Compound & Symmetry & System & Theory & Remark & Result \\
\hline
ordered Nb$_{0.5}$Ta$_{0.5}$N & P$\bar{6}$m2, no. 187 & on the lattice of HfTaN2 & LDA & - & mean density of states in a window of roughly ±0.2 eV centred on E$_{F}$ 0.209 states/eV per atom; average v$_{F}$ 4.847 10⁵ m/s \\
Te & Pm-3m & - & GGA-PBE & - & mean density of states in a window of roughly ±0.2 eV centred on E$_{F}$ 0.571 states/eV per atom; average v$_{F}$ 15.72 10⁵ m/s \\
NbBiBa$_{2}$O$_{6}$ & P4/mmm, no. 123 & - & GGA-PBEsol & - & mean density of states in a window of roughly ±0.2 eV centred on E$_{F}$ 0.131 states/eV per atom; Voigt–Reuss–Hill shear modulus 61.60 GPa; Young's modulus E in the Hill approximation 157.9 GPa; elastic tensor component C$_{11}$ 251.7 GPa; elastic tensor component C$_{12}$ 71.44 GPa; elastic tensor component C$_{13}$ 51.28 GPa \\
HfSiP$_{2}$Br$_{2}$ & Pm, no. 6 & at 0.5 GPa & rev-vdW-DF2 & - & mean density of states in a window of roughly ±0.2 eV centred on E$_{F}$ 0.196 states/eV per atom \\
Cu$_{5}$FBr$_{4}$ & I4/mmm, no. 139 & at 6 GPa & WC & - & mean density of states in a window of roughly ±0.2 eV centred on E$_{F}$ 0.046 states/eV per atom \\
ZrCuPb2 & P4/nmm & +3.6% biaxial strain in the (001) plane, other dimensions held & GGA-PBEsol & - & mean density of states in a window of roughly ±0.2 eV centred on E$_{F}$ 0.551 states/eV per atom; mean in-plane normal stress in the tension-positive convention 5.926 GPa \\
TiS$_{2}$ & P$\bar{3}$m1, no. 164 & - & PBE+D3(BJ) & - & mean density of states in a window of roughly ±0.2 eV centred on E$_{F}$ 0.179 states/eV per atom; average v$_{F}$ 3.292 10⁵ m/s; Voigt–Reuss–Hill shear modulus 35.58 GPa; Young's modulus E in the Hill approximation 84.84 GPa; elastic tensor component C$_{11}$ 147.7 GPa; elastic tensor component C$_{12}$ 28.61 GPa \\
CuPbS$_{2}$ & P4/mmm, no. 123 & - & r²SCAN & - & mean density of states in a window of roughly ±0.2 eV centred on E$_{F}$ 0.554 states/eV per atom; average v$_{F}$ 5.037 10⁵ m/s \\
CuZr2 & C2/m & -2.4% biaxial strain in the (010) plane & GGA-PBE & - & mean density of states in a window of roughly ±0.2 eV centred on E$_{F}$ 0.989 states/eV per atom \\
CoMo$_{2}$S$_{4}$ & C2/m, no. 12 & - & WC & - & mean density of states in a window of roughly ±0.2 eV centred on E$_{F}$ 0.489 states/eV per atom \\
Sn$_{2}$Ni$_{3}$Ag$_{3}$ & R3m, no. 160 & - & PW91 & - & mean density of states in a window of roughly ±0.2 eV centred on E$_{F}$ 0.587 states/eV per atom \\
PbSiGe$_{2}$ & P$\bar{4}$m2, no. 115 & +1% uniaxial strain along [110], other dimensions held & AM05 & doubtful & mean density of states in a window of roughly ±0.2 eV centred on E$_{F}$ 0.097 states/eV per atom \\
Nb$_{2}$PdS$_{6}$ & - & sheet & GGA-PBE & - & mean density of states in a window of roughly ±0.2 eV centred on E$_{F}$ 0.157 states/eV per atom \\
Zr$_{3}$HfCN$_{3}$ & P3m1, no. 156 & +1.5% shear strain between [1-100] and [0001] & r²SCAN & - & mean density of states in a window of roughly ±0.2 eV centred on E$_{F}$ 0.254 states/eV per atom; energy difference ΔE with respect to the unstrained lattice 0.977 meV per atom; shear component of the stress tensor 1.729 GPa \\
MoHf & Pm$\bar{3}$m, no. 221 & - & r²SCAN & - & mean density of states in a window of roughly ±0.2 eV centred on E$_{F}$ 1.750 states/eV per atom; average v$_{F}$ 4.455 10⁵ m/s \\
L12 AlCu$_{3}$ & - & - & WC & - & mean density of states in a window of roughly ±0.2 eV centred on E$_{F}$ 0.306 states/eV per atom; average v$_{F}$ 10.66 10⁵ m/s \\
B2 TiRu & Pm-3m & at 2 GPa & GGA-PBE & - & mean density of states in a window of roughly ±0.2 eV centred on E$_{F}$ 0.267 states/eV per atom; average v$_{F}$ 6.632 10⁵ m/s \\
RhTi & Pm$\bar{3}$m, no. 221 & on the lattice of TiCo & GGA-PBE & - & mean density of states in a window of roughly ±0.2 eV centred on E$_{F}$ 1.270 states/eV per atom; average v$_{F}$ 3.711 10⁵ m/s; elastic tensor component C$_{11}$ 262.7 GPa; elastic tensor component C$_{12}$ 361.6 GPa; elastic tensor component C$_{44}$ 99.70 GPa \\
NbN & Fm$\bar{3}$m, no. 225 & at 4.5 GPa & r²SCAN & - & mean density of states in a window of roughly ±0.2 eV centred on E$_{F}$ 0.493 states/eV per atom; average v$_{F}$ 8.229 10⁵ m/s \\
WTi & P2$_{1}$/m, no. 11 & +1.5% biaxial strain in the (001) plane, other dimensions held & LDA (VWN) & - & mean density of states in a window of roughly ±0.2 eV centred on E$_{F}$ 1.216 states/eV per atom; average v$_{F}$ 3.262 10⁵ m/s \\
Al$_{2}$CuCo$_{2}$Ir & P$\bar{4}$m2, no. 115 & - & revPBE & not the ground state; doubtful & mean density of states in a window of roughly ±0.2 eV centred on E$_{F}$ 1.077 states/eV per atom \\
AuLi & R$\bar{3}$m, no. 166 & - & PW91 & - & mean density of states in a window of roughly ±0.2 eV centred on E$_{F}$ 0.300 states/eV per atom; average v$_{F}$ 9.878 10⁵ m/s \\
Ru$_{2}$CaSrO$_{6}$ & Amm2, no. 38 & -1% uniaxial strain along [010] & GGA-PBE & - & mean density of states in a window of roughly ±0.2 eV centred on E$_{F}$ 0.654 states/eV per atom \\
Pt$_{5}$La & P6/mmm, no. 191 & +5.4% shear strain between [1-100] and [11-20] & rSCAN & doubtful & mean density of states in a window of roughly ±0.2 eV centred on E$_{F}$ 0.691 states/eV per atom \\